Calculated properties

Crystal & Theory & Remark & Activation energy from the adsorbed reactant [eV] \\
\hline
the reaction AlH2(N(CH3)3)* → AlH2* + N(CH3)3* on Al-terminated θ-CuAl2(001) & rev-vdW-DF2 & this method missed its lab check & 0.79 \\